{"compound": "amorphous In-Zn-O (In:Zn = 2:1) containing one interstitial H₂ molecule", "system": "E_F = E_C, H₂ gas reference", "method": "HSE06", "remark": "a learned potential made the glass; not checked against measurements", "standard deviation over sites beside voids of the formation energy (charge 0, where H2 splits as it settles) [eV]": 0.24, "std. dev. of E_form among sites neighboring voids where H₂ does not dissociate (charge 0) [eV]": 0.06}
{"compound": "amorphous In-Zn-O (In:Zn = 1:2) containing one interstitial H₂ molecule", "system": "E_F = E_C, H₂ gas reference", "method": "HSE06 (relaxed in HSE06)", "remark": "a learned potential made the glass; not checked against measurements", "std. dev. of E_form among sites neighboring voids where H₂ does not dissociate (charge 0) [eV]": 0.15}
{"compound": "amorphous Ga-Zn-O (Ga:Zn = 1:5) containing one interstitial O₂ molecule", "system": "E_F = E_C, O₂ gas reference", "method": "HSE06", "remark": "a learned potential made the glass; not checked against measurements, and a related check on crystals missed; without dispersion", "site-to-site spread (1σ) in formation energy next to voids for charge state 0 [eV]": 0.33, "site-to-site spread (1σ) in formation energy next to voids for charge state -1 [eV]": 0.40, "site-to-site spread (1σ) in formation energy next to voids for charge state -2 [eV]": 0.36}